Simulation summary

[r²SCAN+U] trigonal RbSrPuBr6 (space group No. 163): cell volume per atom = 41.9 Å^3/atom
[r²SCAN+U] monoclinic CrP2O7 (space group No. 14): cell volume per atom = 12.2 Å^3/atom